Computed values

Task: estimate the HISS result for a substitutional F impurity at the O site (site 2 of 3) in Al3 B4 Eu1 O12 [R32] (substitution level 1/24) (remark: doubtful: the cell's symmetry or starting geometry may have kept it from a lower structure).
Answer: maximum atom-resolved spin moment 6.400 Bohr magnetons

Q: What does LDA give for a neutral Se-on-Te antisite (site 1 of 4) in Pb4 Se3 Sn4 Te5 [Cm] (32-atom supercell, referenced to the pure elements)?
A: The E_f is -0.23 eV.

Task: estimate the HSE result for the (111) surface of VCr [Fd-3m] (10.0 Å film).
Answer: calculated electronic band gap 0.00 eV

Q: What does AM05 give for a substitutional La impurity at the Sr site (11-fold site) in Sb1 Sn4 Sr3 [I4/mcm] (substitution level 1/12)?
A: The D(E) averaged from about 0.4 eV below to about 0.4 eV above EF is 0.449 states/eV per atom.

Q: What does HISS give for the (100) surface of Cl4 H1 Na5 [I4/mmm] (film thickness 3.9 Å)?
A: The electron affinity is 1.45 eV.

Task: estimate the HSE result for a neutral missing In atom (site 3 of 3) in Al2 In3 P4 Sb1 [Cm] (supercell size: 30 atoms).
Answer: calculated energy separation between the highest filled and lowest empty states 0.000 eV and maximum atom-resolved spin moment 0.340 Bohr magnetons

Task: estimate the r²SCAN result for the (100) surface of As1 Ga1 In4 Sb4 [I4̄m2] (film thickness 4.5 Å).
Answer: electron affinity 3.94 eV

Task: estimate the HSE result for the (100) surface of Cd4 Fe1 O1 Se4 [I4̄] (film thickness 4.5 Å) (remark: doubtful: it includes the strain energy of another functional's geometry).
Answer: surface energy 0.61 J m⁻²

Q: What does r²SCAN give for Sb substituting for Mg in Mg6TiO8 [Fm-3m] (1 in 24)?
A: The cell length a is 8.500 Å, the average distance from the dopant site to its 6 nearest neighbors is 2.237 Å and the relative variation of the volume per atom is 2.620 %.

Task: estimate the r²SCAN result for a substitutional Zn impurity at the Ni site in Ga1 Ni2 Si1 [P4/mmm] (substitution level 1/16).
Answer: D(E) averaged from about 0.4 eV below to about 0.4 eV above EF 0.238 states/eV per atom

Q: What does HSE give for the (110) surface of Ag4 Pd5 Zn1 [P4/mmm] (film thickness 4.0 Å)?
A: The D(E) averaged from about 0.2 eV below to about 0.2 eV above EF is 0.209 states/eV per atom.

Q: What does r²SCAN give for the (001) surface of Bi1 Ca1 Li1 [Pnma] (film thickness 12.6 Å)?
A: The surface energy is 0.71 J m⁻².

Q: What does SevenNet-l3i5 (machine-learned potential) give for Bi2 O4 Zn1 [C2/m]?
A: The minimum optical phonon frequency ω_min at the Γ point (imaginary modes negative) is -30.14 cm^-1.

Q: What does PBEsol+SOC give for Mg substituting for Pb in beta-PbO2 [P42/mnm] (25% Mg)?
A: The total spin moment ms of the cell is 2 Bohr magnetons, the maximum atom-resolved spin moment is 0.295 Bohr magnetons and the largest absolute orbital contribution to an atom's magnetic moment is 0.003 Bohr magnetons.

Task: estimate the r2SCAN+rVV10 result for B1 Ni1 [C2/c].
Answer: D(E) averaged from about 0.4 eV below to about 0.4 eV above EF 0.451 states/eV per atom

Q: What does LDA give for Pt2 S1 Se5 Ta1 [Cm] (remark: doubtful: it includes the strain energy of another functional's geometry)?
A: The ΔHf is -0.45 eV atom⁻¹.